First-principles data

Calculations on the gas-phase abstraction Rh(EtCp)(CO)2 + O → Rh(cyclo[C(CH2CH2)CHCHCHCH])(CO)2 + OH with ωB97X-D3(BJ) yield a Hirshfeld partial charge on the Rh atom of the first product of 0.21 e, an interatomic distance R(O-H) of the newly created bond in the second product of 0.98 angstrom, a Mayer bond order of the new O-H bond in the second product of 0.99 and a Hirshfeld charge of the oxygen atom in the second product of -0.17 e.